Calculated properties

crystal, system, functional, Y 5s AO contribution to the excess-electron MO (optimized anion) [%], Y 4d AO contribution to the excess-electron MO (optimized anion) [%], contribution from outside the free atoms' occupied shells to the extra electron's orbital in the optimised anion [%], rms radius of the anion orbital holding the extra electron after geometry relaxation [Å]
gaseous YO(OH), name: hydroxooxoyttrium, ωB97M-V//ωB97X-D3(BJ), 60, 6, 31, 2.8
gaseous YCl3, name: yttrium trichloride, ωB97M-V//ωB97X-D3(BJ), 43, 36, 19, 2.1